## amorphous oxide of Ga and Zn in the atomic ratio 2:1, Ga atom (neighbours O at 1.86, 1.90 and 1.99 Å; H at 1.57 Å; nearest metal Ga at 3.06 Å; 1.57 Å from the defect) at an O vacancy holding two H (charge 0; as two H on metals; the missing O was bonded to 3 Ga; nearest metals Ga at 1.6 Å, Ga at 2.2 Å, Ga at 3.1 Å, Zn at 3.2 Å and Ga at 3.3 Å)
LAK on r2SCAN geometries results
remark: such values missed their lab check; a learned potential made the glass
⁷¹Ga quadrupole coupling constant (C_Q): -21.6 MHz
η (EFG): 0.87

## amorphous InGaZnO4, Ga atom (bonded to 4 O at 1.81 to 1.90 Å) (the higher in coupling of 2 such), defect-free, quenched sample 5
r2SCAN with semicore states results
remark: such values missed their lab check; a learned potential made the glass
⁷¹Ga quadrupole coupling constant (C_Q): 19.0 MHz

## amorphous Ga2O3, Ga atom (bonded to 4 O; 3.93 Å from the defect) at an O vacancy (charge 0; the missing O was bonded to 2 Ga; nearest metals Ga at 1.3 Å, Ga at 1.6 Å, Ga at 3.0 Å, Ga at 3.5 Å and Ga at 3.7 Å)
DFT (r2SCAN) results
remark: such values missed their lab check; a learned potential made the glass; includes a lasting rearrangement of the glass
⁷¹Ga quadrupole coupling constant (C_Q): -19.3 MHz
η (EFG): 0.40

## amorphous Ga-Zn oxide (Ga:Zn = 5:1), Ga atom (bonded to 4 O at 1.81 to 1.94 Å), defect-free, quenched sample 1
r2SCAN with semicore states results
remark: such values missed their lab check; a learned potential made the glass
⁷¹Ga quadrupole coupling constant (C_Q): -21.3 MHz

## amorphous In-Ga-Zn oxide (In:Ga:Zn = 3:1:1), Ga atom (bonded to 4 O; 3.16 Å from the defect) at interstitial H (charge +1; as a hydroxyl; nearest metals In at 2.6 Å, Zn at 2.7 Å, In at 2.7 Å, Ga at 2.7 Å and In at 2.8 Å)
LAK on r2SCAN geometries results
remark: such values missed their lab check; a learned potential made the glass
⁷¹Ga quadrupole coupling constant (C_Q): 17.9 MHz

## amorphous multicomponent oxide with In, Ga and Zn cations in a mole ratio of 2:3:1, Ga atom (bonded to 4 O and 1 H; to 4 O without the defect; 1.75 Å from the defect) at an O vacancy holding one H (charge -1; as H on metal; the missing O was bonded to 1 In and 2 Ga; nearest metals Ga at 1.6 Å, Ga at 2.2 Å, In at 2.5 Å, Ga at 2.7 Å and Ga at 3.5 Å)
LAK on r2SCAN geometries results
remark: such values missed their lab check; a learned potential made the glass; it may ionize in a larger cell; metals trap two of the electrons, and in HSE06 such forms are almost never as stable as charge +1
⁷¹Ga quadrupole coupling constant (C_Q): -15.0 MHz

## amorphous oxide of In and Ga in the atomic ratio 2:1, Ga atom (bonded to 5 O at 1.83 to 2.03 Å), undefected host, quenched structure no. 1
DFT (r2SCAN) results
remark: such values missed their lab check; a learned potential made the glass
⁷¹Ga quadrupole coupling constant (C_Q): 6.2 MHz
η (EFG): 0.88

## amorphous In-Ga-Zn oxide (In:Ga:Zn = 4:2:3), Ga atom (bonded to 5 O; 3.70 Å from the defect) at interstitial H (charge -1; as H on metal; nearest metals In at 1.8 Å, In at 2.2 Å, Zn at 2.4 Å, In at 2.5 Å and In at 3.1 Å)
DFT (r2SCAN) results
remark: such values missed their lab check; a learned potential made the glass; usually not the lowest form at this charge
⁷¹Ga quadrupole coupling constant (C_Q): -20.5 MHz
η (EFG): 0.15